compound, symmetry, system, method, formation enthalpy [eV atom⁻¹]
V₃₆Ta₁₂BC₁₂, "Pm, #6", without spin polarization, DFT-r2SCAN, -0.38
K8Pb3HgCl16, C2/m, -, r²SCAN+rVV10, -1.87